Calculated properties

## ZnAl3 (#139)
LDA results
remark: without LO-TO splitting
highest Γ-point phonon frequency: 307 cm⁻¹

## Pd7Cu (#225)
PET-OMat-S (machine-learned potential) results
Voigt–Reuss–Hill shear modulus: 38.58 GPa
aggregate Young's modulus Y (VRH): 106.6 GPa
elastic stiffness constant C11: 174.0 GPa
elastic stiffness constant C12: 137.4 GPa
elastic stiffness constant C44: 63.19 GPa
Poisson's ratio (Hill): 0.381

## VIr3 (#221), P = 9 GPa
CHGNet 0.3.0 (machine-learned potential) results
lowest zone-center optical phonon frequency (negative if imaginary): 58.83 cm⁻¹

## K2MgZnF6 (Fm-3m)
PBEsol results
static k value: 8

## Ti3Cu4Ge2 (#189)
PBEsol results
remark: doubtful
resistivity ρ at 300 K: 94 μΩ-cm

## Y4FeRuNi2 (#139), -2.25% (110) biaxial strain
HSE06 results
lowest zone-center optical phonon frequency (negative if imaginary): 89.19 cm⁻¹

## CaFe2SiP (I4mm)
r²SCAN results
lowest zone-center optical phonon frequency (negative if imaginary): 205.4 cm⁻¹

## Al4BNAs4 (#160)
PET-OMat-S (machine-learned potential) results
ΔHf: -0.3 eV atom⁻¹

## NaAlTe2 (#115)
PBEsol+D3(BJ) results
remark: doubtful
hole conductivity effective mass (directional harmonic mean): 0.764 m_0

## Li2LuO6Cl (R-3), at 8 GPa
PBEsol results
remark: doubtful: two programs disagree under PBEsol; without LO-TO splitting
highest Γ-point phonon frequency: 747 cm⁻¹

## Ti2CuAl (#47)
r²SCAN results
ΔHf: -0.2 eV atom⁻¹

## BaPdSb (#187)
r²SCAN results
product of resistivity and electron mean free path in the ab plane: 13.96 10⁻¹⁶ Ω m²
ρλ along the c-axis: 78.54 10⁻¹⁶ Ω m²

## BaCaV2Ni2Sb4 (C222)
AM05 results
D(E) averaged from about 0.4 eV below to about 0.4 eV above EF: 0.711 states/eV per atom
spin polarization near EF: 32.96 %
largest on-site spin moment: 1.409 μB

## MgCd2WO6 (#146), P = 2.5 GPa
HSE06 results
calculated band gap: 4.1 eV

## In3Al2P2As3 (Imm2), +3% shear strain between [100] and [001]
r²SCAN results
lowest zone-center optical phonon frequency (negative if imaginary): 48.23 cm⁻¹

## YNbO4 (#13)
r²SCAN results
lowest zone-center optical phonon frequency (negative if imaginary): 138.2 cm⁻¹
average ε∞: 4.548
zero-frequency electronic refractive index (directional average): 2.133